## melt-quenched amorphous InGaZnO4 (quench rate 3 K/ps), In atom (with a share of the trapped electrons; neighbours O at 2.21, 2.25, 2.28, 2.28 and 2.35 Å; nearest metal Ga at 2.81 Å; 1.78 Å from the defect) at an O vacancy (charge 0; the missing O was bonded to 2 In and 1 Ga; nearest metals Ga at 1.6 Å, In at 1.8 Å, In at 2.4 Å, Ga at 3.3 Å and Zn at 3.4 Å)
LAK ΔSCF on r2SCAN geometries results
remark: not checked against measurements; a learned potential made the glass
core-level In 3d binding-energy shift (relative to its element's mean in the defect-free film): -0.25 eV

## Ru [P63/mmc, #194], unsupported (11-20) film with a thickness of 0.41 nm, made, [0001] transport, 3 ML slab, 300 K
PBEsol on rescaled r2SCAN geometries results
remark: not checked against measurements; functionals differ widely on its moments
ballistic conductance per width (Fermi level shifted by -0.2 eV): 6.35 G₀/nm
ballistic conductance per width (Fermi level shifted by -0.1 eV): 6.71 G₀/nm
ballistic conductance per width (Fermi level shifted by +0.1 eV): 7.36 G₀/nm
ballistic conductance per width (Fermi level shifted by +0.2 eV): 8.95 G₀/nm

## surface reaction Mo(cyclo[C(CHCH3)CHCHCHCHCH])_ads → Mo_ads + cyclo[C(CHCH3)CHCHCHCHCH]_ads on Mo(111)
RPBE//rev-vdW-DF2 results
remark: this method puts whole depositions too far uphill
reaction energy (each species adsorbed separately): 0.63 eV

## α-quartz SiO2, interstitial nitrogen atom, most favourable atomic arrangement for each defect charge
HSE06 results
remark: not checked against measurements
relaxation volume (charge +1, Fermi level at the valence band top): 8.4 Å³
relaxation volume (charge +1, Fermi level at the conduction band bottom): 25.2 Å³
slope of the formation energy with tensile biaxial strain in the (001) plane (charge +1, Fermi level at the valence band top): -27 meV/%
slope of the formation energy with tensile strain under uniaxial stress along [100] (charge +1, Fermi level at the valence band top, minimum over orientations): -21 meV/%
slope of the formation energy with tensile strain under uniaxial stress along [100] (charge +1, Fermi level at the valence band top, maximum over orientations): -5 meV/%

## amorphous HfO2 with 6.7 OH per nm², reaction OH* + BuCCH → C6H9* + H2O (BuCCH = 1-hexyne), 1.19 nm² cell
optB88-vdW//r2SCAN+rVV10 results
remark: r2SCAN+rVV10 missed its lab check on barriers; one patch of a glass that a learned potential made
activation barrier (from the adsorbed state): 1.11 eV
transition-state energy (relative to the separated reactants): 0.03 eV